{"formula": "TiAg6Al", "sg": "Pmm2", "xc": "DFT (r2SCAN)", "calculated band gap [eV]": 0.00}
{"formula": "GaAl2B2As5", "sg": "R3m", "xc": "PBEsol+D3(BJ)", "calculated band gap [eV]": 0.38}
{"formula": "CBr3F3Ge", "sg": "C2/m, #12", "case": "under 1 GPa", "xc": "ωB97X", "calculated band gap [eV]": 9.68}
{"formula": "Pb2MgSe3 (lead magnesium selenide)", "sg": "Immm, #71", "case": "+3% biaxial strain parallel to (001), zero out-of-plane strain", "xc": "DD-r²SCANH", "calculated band gap [eV]": 1.39}
{"formula": "GePbC", "sg": "I-4m2, #119", "xc": "hybrid DFT (HSE06)", "calculated band gap [eV]": 0.00}
{"formula": "Sb4Te3", "sg": "R-3m, #166", "xc": "SCAN+rVV10", "calculated band gap [eV]": 0.00}
{"formula": "minrecordite (CaZnC2O6)", "xc": "GW (G0W0 from PBEsol)", "calculated band gap [eV]": 6.84}
{"formula": "BaPbRuGe2 (barium lead ruthenium germanide)", "sg": "I4mm, #107", "xc": "LDA (VWN)", "calculated band gap [eV]": 0.00}